DFT results

WC predicts that the (110) surface of NiCu2 (space group Immm) (10.2 Å film) has a computed energy gap of 0.00 eV.
PBE+D3(BJ) predicts that a sheet of monoclinic Pt4Tl2Bi3I3 (space group Cm, monoclinic) (thickness of 2 layers) (remark: doubtful) has an EA of 3.89 eV.
PET-OMAD-S (machine-learned potential) gives a sheet of monoclinic BiSbS3 (space group C2/m, monoclinic) (number of layers: 1) (remark: doubtful: it includes the strain energy of another functional's geometry) a ΔEf of -0.26 eV atom⁻¹.
GGA-PBE gives a neutral H interstitial in MgLiN (space group Imm2) (under -2.4% of biaxial strain in the (110) plane, 24-atom cell) (remark: doubtful: the moment doesn't fit the electron count, so bands are partly filled on this k-mesh) a total spin magnetic moment of the cell of 0.530 μB and a highest spin magnetic moment among all atomic sites of 0.098 μB.
HSE03 predicts that a sheet of Sn2Ge2Se3S5 has a computed energy gap of 1.10 eV.
GGA-PBE gives Mg2CdZnS4 (space group P3m1) a B0 of 57 GPa.
GGA-PBE predicts that O substituting for N (site 2 of 2) in beta-Si3N4 (space group P63/m) (1 in 16) has a unit-cell parameter a of 7.711 Å, a lattice constant c of 2.948 Å, an average of the 3 shortest interatomic distances from the doping site of 1.830 Å and a relative change in mean atomic volume of 1.114 %.
GGA-PBEsol gives rhombohedral ScInO3 (space group R32, rhombohedral) a B0 of 177 GPa.
r²SCAN predicts that a neutral vacant titanium site (Vac_Ti) (site 2 of 4) in monoclinic Pb5HfTi4O15 (space group Cm, monoclinic) (25-atom supercell, referenced to the pure elements) has a defect formation enthalpy ΔHf of 12.38 eV.
GGA-PBE gives the trigonal LaYO3(11-20) surface (space group P3m1, trigonal) (slab thickness = 7.6 Å) a mean NN distance of 2.221 Å, a vertical distance between the film's topmost and bottommost nuclei of 5.970 Å and a shortest nearest-neighbor distance of 2.148 Å.
GGA-PBE gives the (11-20) surface of nickeline (NiAs) (space group P63/mmc) (5.4 Å film) a computed energy gap of 0.00 eV. In the lab, bulk NiAs (niccolite, P63/mmc) shows a band gap of 0 eV (metallic, no gap).
GGA-PBE gives trigonal SnC (space group P3m1, trigonal) a N(E) within ~0.2 eV of EF of 0.110 states/eV per atom.